Computed values

Calculations on an In atom (bonded to 5 O; 2.84 Å from the defect) at an O vacancy holding two H (charge +2; as one H on metal and a hydroxyl; the missing O was bonded to 3 In and 1 Ga; nearest metals Ga at 1.9 Å, In at 2.3 Å, In at 2.4 Å, In at 2.6 Å and In at 3.5 Å) in amorphous InGaZnO4 of low density (5.53 g/cm³) with LAK on r²SCAN geometries (remark: such values missed their lab check, which had only other elements; a learned potential made the glass; includes a lasting rearrangement of the glass) yield a quadrupole coupling constant C_Q of ¹¹⁵In of 106 MHz.